{"compound": "coincidence interface of Mo(110) with two sheets of graphene", "system": "16:22 interface supercell, layers twisted by 6.2°, graphene lattice strained -0.1% and -2.6%", "method": "r2SCAN+rVV10", "remark": "an idealized interface; a lower structure may exist; its dispersion energy is unsure", "lowest formation energy of an interfacial Mo vacancy (against bulk Mo) [eV]": 0.64, "lowest formation energy of an interfacial Mo interstitial (against bulk Mo) [eV]": 3.99}